First-principles data

| formula | case | theory | remark | apparent barrier (transition state vs. separated reactants) [eV] |
|---|---|---|---|---|
| amorphous SiO2 film surface with an areal OH density of 4.1/nm² | reaction OH* + Si(nBu)(OH)3 → C4H11O3Si* + H2O (Si(nBu)(OH)3 = butyltrihydroxysilane), simulation cell cross-section 1.45 nm² | ωB97M-V//r2SCAN+rVV10 | r2SCAN+rVV10 missed its lab check on barriers; one patch of a glass that a learned potential made; the reference surface relaxed to a lower form; the slab has a lower form | 0.16 |